formula, space group, case, method, calculated band gap [eV]
CdMgZn2Se4, P-42m, "+2.4% biaxial strain in the (110) plane, other dimensions held", HSE06@PBE, 1.84